DFT results

compound	symmetry	theory	r2SCAN electronic dielectric constant
Cu1 Ga3 P2 Se2	P-4m2	DFT-r2SCAN	9.42